gaseous SnH2(NiPr2), name: (diisopropylamido)dihydridotin
functional: ωB97M-V//ωB97X-D3(BJ)
remark: not checked against measurements
adiabatic electron affinity: 1.88 eV

gaseous CH3CH2CH2CHNH2
functional: ωB97M-V//ωB97X-D3(BJ)
remark: not checked against measurements; the ion is at best metastable
adiabatic electron affinity: -0.33 eV